Calculated properties

MgO3V (Cmcm), Ga_{V}, substitution level 1/6; BEEF-vdW (remark: doubtful: it includes the strain energy of another functional's geometry); substitution energy 2.57 eV
ordered Ge0.75Si0.25C (Cm), Sn_{C} (site 3 of 3), substitution level 1/16; WC (remark: doubtful: it includes the strain energy of another functional's geometry); substitution energy 2.29 eV
O2Pb (Pnnm), S_{O}, substitution level 1/16; PBEsol; substitution energy 2.16 eV
IrO2 (Pa-3), C_{O}, substitution level 1/16; PBEsol; substitution energy 3.06 eV
RbNaZnS2 (C2/c), Ag substituting for Zn, 1 in 6; TM (remark: doubtful: it includes the strain energy of another functional's geometry); substitution energy 2.25 eV
Cr3Cu2S8Ta (P2/m), Cd_{Cu}, substitution level 1/4; PBEsol (remark: not the ground state); substitution energy -0.10 eV
Y4Rh3Au (P4/mmm), La substituting for Y (13-fold site), 1 in 16; r2SCAN; substitution energy 0.51 eV
D0c AlPt3, Ta_{Al}, substitution level 1/8; r2SCAN+SOC (remark: doubtful: it includes the strain energy of another functional's geometry); substitution energy -0.54 eV
Ba2Pd4SnSb3 (C222), Ni substituting for Pd (site 2 of 3), 1 in 12; r2SCAN; substitution energy 0.79 eV
Co3Fe5 (R-3m), Ru_{Fe} (next to 5 Co and 3 Fe), substitution level 1/20; PBEsol; substitution energy 0.91 eV
GeN4SnZn2 (I-4), Al_{Zn} (site 1 of 2), substitution level 1/8; OFR2 (remark: doubtful: it includes the strain energy of another functional's geometry); substitution energy -1.47 eV
Bi8Se3 (C2/m), Te substituting for Se (6-fold site), 1 in 9; SevenNet-0+D3(BJ) (machine-learned potential) (remark: doubtful); substitution energy 0.35 eV